- CrNa4F6 (P4/mmm): r2SCAN+U density 2.33 g cm⁻³, energy above the lowest-energy combination of other phases 385 meV/atom
- MnPoO3 (Pnma): r2SCAN+U ΔHf -1.52 eV/atom
- Ge2C (Cmmm): DFT-r2SCAN calculated Eg 0.00 eV
- Ga3BiO6 (Pbcm): r2SCAN+rVV10 magnetic moment 0.00 μB/atom